tetragonal Y<sub>2</sub>Sc<sub>2</sub>Sn<sub>2</sub>N (I4/mmm) by PET-OMat-S (machine-learned potential) → bulk modulus B<sub>0</sub> 77 GPa
tetragonal Rb<sub>2</sub>TiBrCl<sub>5</sub> (I4mm) by GGA-PBEsol → bulk modulus B<sub>0</sub> 13 GPa